[DFT (r2SCAN)] Zr2Co3Sn (P6_3/mmc): average Bader volume per Zr atom = 14.9 Å3, average Bader volume per Co atom = 15.2 Å3, average Bader volume per Sn atom = 21.0 Å3
[DFT (r2SCAN)] Ti2Ta2Mo3 (C2/m): average Bader volume per Ti atom = 10.8 Å3, average Bader volume per Ta atom = 17.9 Å3, average Bader volume per Mo atom = 19.3 Å3
[DFT (r2SCAN)] Y5S7 (C2/m): average Bader volume per Y atom = 14.7 Å3, average Bader volume per S atom = 28.8 Å3
[r2SCAN+rVV10] C18H16O4 (P2_1): average Bader volume per C atom = 9.7 Å3, average Bader volume per H atom = 6.4 Å3, average Bader volume per O atom = 15.9 Å3
[r2SCAN+rVV10] Mg2SnCl6 (P-31m): average Bader volume per Mg atom = 5.5 Å3, average Bader volume per Sn atom = 22.4 Å3, average Bader volume per Cl atom = 30.8 Å3
[DFT (r2SCAN)] CeAuGe (P6_3/mmc): average Bader volume per Ce atom = 21.3 Å3, average Bader volume per Au atom = 25.9 Å3, average Bader volume per Ge atom = 22.8 Å3
[r2SCAN+rVV10] C26H18N6PtS4 (P-1): average Bader volume per Pt atom = 22.9 Å3, average Bader volume per C atom = 10.2 Å3, average Bader volume per N atom = 18.2 Å3, average Bader volume per H atom = 6.0 Å3, average Bader volume per S atom = 27.2 Å3
[DFT (r2SCAN)] Ba2Au (Fm-3m): average Bader volume per Ba atom = 36.0 Å3, average Bader volume per Au atom = 52.7 Å3
[DFT (r2SCAN)] NiTe2 (Pa-3): average Bader volume per Ni atom = 13.1 Å3, average Bader volume per Te atom = 27.3 Å3
[DFT (r2SCAN)] Ca3Mg2Zn (P4/mmm): average Bader volume per Ca atom = 17.4 Å3, average Bader volume per Mg atom = 41.7 Å3, average Bader volume per Zn atom = 37.7 Å3
[DFT (r2SCAN)] Co2PdPtSi2 (P4mm): average Bader volume per Co atom = 10.8 Å3, average Bader volume per Pd atom = 15.7 Å3, average Bader volume per Pt atom = 18.6 Å3, average Bader volume per Si atom = 9.6 Å3
[r2SCAN+rVV10] CaLa3As4 (Pm-3m): average Bader volume per Ca atom = 14.6 Å3, average Bader volume per La atom = 22.9 Å3, average Bader volume per As atom = 36.9 Å3
[DFT (r2SCAN)] Tb2Cr2C3 (C2/m): average Bader volume per Tb atom = 16.2 Å3, average Bader volume per Cr atom = 10.7 Å3, average Bader volume per C atom = 13.7 Å3
[DFT (r2SCAN)] WPt2Zn (P4/mmm): average Bader volume per W atom = 13.2 Å3, average Bader volume per Pt atom = 17.5 Å3, average Bader volume per Zn atom = 10.8 Å3
[DFT (r2SCAN)] Y2Mg2Co (C2/c): average Bader volume per Y atom = 23.7 Å3, average Bader volume per Mg atom = 18.7 Å3, average Bader volume per Co atom = 36.1 Å3
[r2SCAN+rVV10] (N2H6)Br2·2H2O (P21/c): average Bader volume per N atom = 12.5 Å3, average Bader volume per H atom = 2.2 Å3, average Bader volume per O atom = 17.9 Å3, average Bader volume per Br atom = 40.1 Å3
[DFT (r2SCAN)] Zn3GaAlSe6 (R3): average Bader volume per Zn atom = 14.6 Å3, average Bader volume per Ga atom = 14.5 Å3, average Bader volume per Al atom = 6.5 Å3, average Bader volume per Se atom = 33.1 Å3
[DFT (r2SCAN)] Ti2Ta3Si4 (P2_1/c): average Bader volume per Ti atom = 11.1 Å3, average Bader volume per Ta atom = 15.0 Å3, average Bader volume per Si atom = 18.2 Å3
[r2SCAN+rVV10] SrCa2Br6 (C2/m): average Bader volume per Sr atom = 19.3 Å3, average Bader volume per Ca atom = 13.9 Å3, average Bader volume per Br atom = 41.8 Å3
[r2SCAN+rVV10] Ba4AgGa5Se12 (P-4): average Bader volume per Ag atom = 19.6 Å3, average Bader volume per Ba atom = 27.3 Å3, average Bader volume per Ga atom = 14.2 Å3, average Bader volume per Se atom = 34.4 Å3
[DFT (r2SCAN)] KAgBiF5 (C2/c): average Bader volume per K atom = 20.5 Å3, average Bader volume per Ag atom = 24.0 Å3, average Bader volume per Bi atom = 17.7 Å3, average Bader volume per F atom = 17.2 Å3
[r2SCAN+rVV10] RbK2UTe4 (P2/m): average Bader volume per Rb atom = 28.1 Å3, average Bader volume per K atom = 24.1 Å3, average Bader volume per U atom = 22.8 Å3, average Bader volume per Te atom = 54.3 Å3
[DFT (r2SCAN)] Sr3PdAl3Si2 (P-62m): average Bader volume per Sr atom = 18.3 Å3, average Bader volume per Pd atom = 29.9 Å3, average Bader volume per Al atom = 17.6 Å3, average Bader volume per Si atom = 33.0 Å3
[r2SCAN+rVV10] La2AgSnSe5 (Cmc2_1): average Bader volume per Ag atom = 20.5 Å3, average Bader volume per La atom = 22.0 Å3, average Bader volume per Sn atom = 20.6 Å3, average Bader volume per Se atom = 29.0 Å3
[DFT (r2SCAN)] TaVRu (P4/nmm): average Bader volume per Ta atom = 14.9 Å3, average Bader volume per V atom = 11.4 Å3, average Bader volume per Ru atom = 18.5 Å3
[DFT (r2SCAN)] Na2ZnGeO4 (Pc): average Bader volume per Na atom = 8.8 Å3, average Bader volume per Zn atom = 11.3 Å3, average Bader volume per Ge atom = 8.2 Å3, average Bader volume per O atom = 17.2 Å3
[DFT (r2SCAN)] Sr2IrIn8 (P4/mmm): average Bader volume per Sr atom = 18.8 Å3, average Bader volume per Ir atom = 25.9 Å3, average Bader volume per In atom = 27.4 Å3
[DFT (r2SCAN)] Sr2Pd5Ge4 (Cmce): average Bader volume per Sr atom = 19.6 Å3, average Bader volume per Pd atom = 21.1 Å3, average Bader volume per Ge atom = 18.9 Å3
[DFT (r2SCAN)] BaCaAuSi3 (Fmmm): average Bader volume per Ba atom = 25.6 Å3, average Bader volume per Ca atom = 15.5 Å3, average Bader volume per Au atom = 31.3 Å3, average Bader volume per Si atom = 23.8 Å3
[DFT (r2SCAN)] Cu6Au5Ga (Cmmm): average Bader volume per Cu atom = 11.3 Å3, average Bader volume per Au atom = 18.2 Å3, average Bader volume per Ga atom = 13.1 Å3
[DFT (r2SCAN)] Nd2GeO5 (P2_1/c): average Bader volume per Nd atom = 16.5 Å3, average Bader volume per Ge atom = 8.2 Å3, average Bader volume per O atom = 15.0 Å3
[r2SCAN+U+rVV10] Cr3SCl7 (P3m1): average Bader volume per Cr atom = 9.3 Å3, average Bader volume per S atom = 25.3 Å3, average Bader volume per Cl atom = 26.1 Å3